{"compound": "BaGa2O4", "space_group": "Cc", "system": "Sn substituting for Ga (site 1 of 2), 1 in 8", "method": "HSE06", "calculated widest gap near the Fermi level [eV]": 2.190, "calculated gap between filled and empty levels [eV]": 1.234, "net spin moment of the cell [μB]": 1, "largest spin moment on one atom [μB]": 0.161}
{"compound": "WAg₂Se₄", "system": "vanadium atom occupying a tungsten lattice site in a sheet, 1 of 4 replaced", "method": "BEEF-vdW", "calculated widest gap near the Fermi level [eV]": 1.004, "calculated gap between filled and empty levels [eV]": 0.000}